| formula | symmetry | case | functional | remark | result |
|---|---|---|---|---|---|
| SiC | P63mc | Fe migration by the interstitial mechanism, 4H, charge +2 | r2SCAN meta-GGA | At the highest saddle the closed shell isn't the lowest electronic state; If the spin changes on the way, to 4 unpaired electrons, the barrier in r2SCAN could be as low as 2.48 eV; If the spin changes on the way, to 4 unpaired electrons, the barrier in HSE06 could be as low as 2.27 eV; If the spin changes on the way, to 2 unpaired electrons, the barrier in r2SCAN in the smaller cell could be as low as 2.63 eV | (0 0 1) in-plane migration barrier 3.13 eV; upper-bound estimate of the three-dimensional migration energy barrier 3.68 eV |
| corundum Al2O3 | - | interstitial Na diffusion, q=+1 | HSE06 hybrid DFT | this method missed its lab check | activation energy for migration in the (0 0 1) plane 2.59 eV |